Simulation summary

- GaAlSb2 (P-4m2, No. 115), Cd at the Ga position, an ordered alloy: r2SCAN+rVV10 with HSE06 band edges (remark: this method missed its lab check) max. stable charge state q 0.00 e, minimum stable charge state -1 e
- β-Si3N4(0001) with 6.0 NH2/nm² and 6.0 NH/nm², band of the Si-N stretch of NH2 bonded to Si (3 modes per cell) at the reacting site before the step N-H* + RuCp2 → N-Ru(C5H5)* + CpH, 1.5 nm² cell: r2SCAN+rVV10 avg. bond length (stretching bonds) 1.728 Å, bond-parallel Cartesian force constant k∥ between the two bonded atoms 20.2 eV/Å²
- non-crystalline La2O3, reaction La-O + HCl → La-Cl + H-O of one molecule with one La-O bond, at one 2.82 Å bond picked as typical, with the attacked La bonded to 6 O, and the leaving O to 5 La at angles of 81°, 85°, 93° and 175° to the bond: r2SCAN on r2SCAN+rVV10 geometries (remark: the same calculation in r2SCAN+rVV10 missed its lab check on reaction energies; a learned potential made the glass; other bonds change too; the search is unsure in glasses with a metal; the molecule falls apart with no barrier; the attacked bond doesn't fully break) reaction energy ΔE referenced to the isolated molecule and the bare glass, negative if favorable -1.46 eV
- splitting of surface-bound CH3CH(CH2)NCHCH into surface-bound CH3CH(CH)NCHCH and one hydrogen adatom on the nickel/silicon-terminated (010) face of NiSi (b the shortest axis, c the longest): RPBE//rev-vdW-DF2 (remark: not checked against measurements) reaction energy for separately adsorbed reactants and products 0.63 eV
- HI on the θ-CuAl2(101) surface terminated by Al and Cu: detailed balance with unit sticking on optB88-vdW//rev-vdW-DF2 (remark: the same calculation in rev-vdW-DF2 missed its lab check on binding energies; some starts fell apart, so it may be short-lived) log10 of the desorption rate constant in s⁻¹ at 200 °C 11.2, log10 of the desorption rate constant in s⁻¹ at 300 °C 11.7, log10 of the desorption rate constant in s⁻¹ at 400 °C 12.0
- TaB2 (P6/mmm, No. 191), K diffusion via vacancies, on Ta's site, paired with a vacancy of Ta: optB86b-vdW on r2SCAN geometries (remark: not checked against measurements; activation energies built on it missed their lab check) migration energy in the (001) plane 6.34 eV, upper bound on the 3D migration barrier 8.85 eV, energy of the highest solute–vacancy exchange transition state above the lowest-energy solute–vacancy pair 3.61 eV
- OH-terminated amorphous SiO2 (4.1 OH/nm²), reaction O-H* + O-Mn(EtCp)* → (O)2Mn* + EtCpH (later ligand exchange; following O-H* + Mn(EtCp)2 → O-Mn(EtCp)* + EtCpH; the grafted Mn is bonded to one O and one OH of the surface), 1.45 nm² cell: HSE06-D3(BJ)//r2SCAN+rVV10 (remark: not checked against measurements; one patch of a glass that a learned potential made; the reference surface isn't in its lowest form) desorption energy of the volatile product 1.29 eV
- (010) surface of α-MoO3 with 3.1 HCl per nm² adsorbed on the clean surface, 1.29 nm² cell: r2SCAN+rVV10 (remark: a rebuilt layer, which a real surface needn't reach; the slab may be too thin) broken backbonds per supercell 4